## TiTa3Si4 [Fmmm]
GGA-PBE results
cell volume per atom: 15.6 Å³ per atom

## 2H-SiC [P63mc], (11-20) surface, 9.2 Å film, hydrogen-capped
GGA-PBEsol results
nucleus-to-nucleus film thickness excluding hydrogen atoms: 7.661 angstrom
d_min (non-H atoms only): 1.871 angstrom